First-principles data

Compound  Symmetry  Case  Functional  Remark  Result
ZrN(210) surface  #225  15.4 Å thick slab, stepped cleavage, 4.59 × 10.25 Å surface cell, N atom 0.88 Å below the topmost atom  r2SCAN meta-GGA  r2SCAN probably overstates the clean faces' magnetism  Bader charge -1.87 e; shortest N-Zr distance 2.089 Å; atomic magnetic moment 0.00 μB
ZnS  P63mc  (0001) surface, wurtzite structure, 18.8 Å slab, with a stepped cut in a cell of 7.62 × 7.62 Å at 60°, on one of the slab's two faces, for the S atom 0.11 Å below the outermost atom  r2SCAN meta-GGA  may depend on the slab's thickness  Bader charge -0.96 e; shortest S-Zn distance 2.338 Å
SrF₂(110) surface  #225  16.4 Å fluorite-type slab cut with steps, 4.09 × 11.58 Å surface cell, the Sr at 0.14 Å below the outermost atom  r2SCAN meta-GGA  -  Bader charge 1.72 e; shortest Sr-F distance 2.378 Å
BeSe(100) surface  #216  18.1 Å thick slab, stepped cleavage, 5.17 × 5.17 Å surface cell, Se atom 0.11 Å below the topmost atom  r2SCAN meta-GGA  may depend on the slab's thickness  Bader charge -1.59 e; shortest Se-Be distance 1.992 Å
ZrO₂(101) surface  #137  tetragonal structure, 17.8 Å slab, cut between atomic planes 1.17 Å apart, with O outermost on both sides, reconstructed in a cell of 3.60 × 12.70 Å, for the Zr atom 0.89 Å below the outermost atom  r2SCAN meta-GGA  -  Bader charge 2.65 e; shortest Zr-O distance 2.032 Å
InP(111) surface  #216  20.5 Å thick slab, stepped cut, 8.35 × 8.35 Å surface cell, γ = 60°, In atom 1.73 Å below the topmost atom on one of the two faces  r2SCAN meta-GGA  may depend on the slab's thickness  Bader charge 0.99 e; shortest In-P distance 2.594 Å